r2SCAN molecular dynamics predicts that a struck C lattice atom in silicon carbide (F-43m) (primary knock-on atom with 4 bonds to Si, given 24.8 eV of kinetic energy roughly 3° from [110], 33° from head-on with a bonded neighbor, aimed 0.2 Å wide of the C atom 3.1 Å ahead, one 184-atom simulation at 0 K) (remark: may depend on what counts as a vacant site) has a final number of carbon vacancies (V_C) of 0.00 and a final number of silicon vacancies (V_Si) of 0.00.